Computed values

According to r2SCAN, WRu₄B₇ (P6̄m2) has a formation energy of -0.33 eV per atom.
According to HSE06, NaGeBrF₂ (P2₁/m) has a calculated band gap of 4.89 eV.